Task: estimate the hybrid DFT (HSE06) result for Hg3VS2F6 in C2/m.
Answer: theoretical band gap 3.1 eV

Q: What does DFT (r2SCAN) give for Ru2AlB2 in I4/mmm?
A: The states at the Fermi level is 0.27 per eV per atom.